At the HISS level, a vacancy–Mg defect pair (VO–MgSi) in α-quartz SiO₂ [P3₂21] (net spin 0 μB at charge 0 and 1 μB at charge -1, in a metastable form at charge -1) (remark: such values missed their lab check) shows a Franck–Condon shift dFC in charge state 0, from the geometry of charge state -1 of 3.12 eV.
At the HISS level, the Ni interstitial (Niᵢ) in alpha-Al₂O₃ [R3̄c] (net spin 1 μB at charge +3 and 2 μB at charge +2) (remark: such values missed their lab check) shows a Franck–Condon shift dFC in charge state +3, from the geometry of charge state +2 of 1.49 eV, an electron–phonon coupling strength (Huang–Rhys factor) in charge state +3, from the geometry of charge state +2 of 19, a ħΩ (charge +3, +3/+2 configuration coordinate) of 69 meV, a Franck–Condon shift dFC in charge state +2, from the geometry of charge state +3 of 1.64 eV, an electron–phonon coupling strength (Huang–Rhys factor) in charge state +2, from the geometry of charge state +3 of 22 and a ħΩ (charge +2, +3/+2 configuration coordinate) of 69 meV.
At the r2SCAN level, Cd on the Zr site (CdZr) in baddeleyite (ZrO₂) (net spin 1 μB at charge -1 and 0 μB at charge -2) (remark: one charge is never the lowest (negative U); from an extrapolated curve; such values missed their lab check) shows a Franck–Condon shift dFC in charge state -1, from the geometry of charge state -2 of 0.66 eV and an electron–phonon coupling strength (Huang–Rhys factor) in charge state -1, from the geometry of charge state -2 of 17.
At the HSE06 level, Cr on the La site (CrLa) in A-type La₂O₃ (net spin 3 μB at charge 0 and 4 μB at charge -1) (remark: such values missed their lab check) shows a Franck–Condon shift dFC in charge state 0, from the geometry of charge state -1 of 1.69 eV and a Franck–Condon shift dFC in charge state -1, from the geometry of charge state 0 of 1.93 eV.
According to HSE06, a H–Ti defect pair (Hᵢ–Ti_Al) in aluminum nitride AlN (net spin 1 μB at charge +1 and 0 μB at charge 0, in a metastable form at charge 0) (remark: one charge is never the lowest (negative U); a lower electronic state was found; such values missed their lab check) has a Franck–Condon shift dFC in charge state +1, from the geometry of charge state 0 of 0.94 eV, an electron–phonon coupling strength (Huang–Rhys factor) in charge state +1, from the geometry of charge state 0 of 20, a ħΩ (charge +1, +1/0 configuration coordinate) of 41 meV, a Franck–Condon shift dFC in charge state 0, from the geometry of charge state +1 of 0.72 eV, an electron–phonon coupling strength (Huang–Rhys factor) in charge state 0, from the geometry of charge state +1 of 14 and a ħΩ (charge 0, +1/0 configuration coordinate) of 42 meV.
According to HISS, Cr on Al's site in zinc-blende AlAs [F-43m] (net spin 3 μB at charge 0 and 4 μB at charge -1) (remark: such values missed their lab check) has a Franck–Condon shift dFC in charge state 0, from the geometry of charge state -1 of 0.20 eV, an electron–phonon coupling strength (Huang–Rhys factor) in charge state 0, from the geometry of charge state -1 of 11, a ħΩ (charge 0, 0/-1 configuration coordinate) of 17 meV, a Franck–Condon shift dFC in charge state -1, from the geometry of charge state 0 of 0.20 eV, an electron–phonon coupling strength (Huang–Rhys factor) in charge state -1, from the geometry of charge state 0 of 11 and a ħΩ (charge -1, 0/-1 configuration coordinate) of 17 meV.
According to DD-r2SCAN, Mo on Ga's site in beta-Ga2O3 [C2/m] (on the Ga site with 6 O neighbours at a mean 2.00 Å, net spin 0 μB at charge +3 and 1 μB at charge +2, in a metastable form at charge +3) (remark: such values missed their lab check) has a Franck–Condon shift dFC in charge state +3, from the geometry of charge state +2 of 1.14 eV, an electron–phonon coupling strength (Huang–Rhys factor) in charge state +3, from the geometry of charge state +2 of 30, a ħΩ (charge +3, +3/+2 configuration coordinate) of 32 meV, a Franck–Condon shift dFC in charge state +2, from the geometry of charge state +3 of 1.21 eV, an electron–phonon coupling strength (Huang–Rhys factor) in charge state +2, from the geometry of charge state +3 of 32 and a ħΩ (charge +2, +3/+2 configuration coordinate) of 32 meV.
At the DD-r2SCAN level, a F–Sc defect pair (Fᵢ–Sc_Ga) in gallium nitride GaN (net spin 1 μB at charge 0 and 0 μB at charge -1) (remark: one charge is never the lowest (negative U); from an extrapolated curve; such values missed their lab check) shows a Franck–Condon shift dFC in charge state 0, from the geometry of charge state -1 of 1.12 eV and an electron–phonon coupling strength (Huang–Rhys factor) in charge state 0, from the geometry of charge state -1 of 48.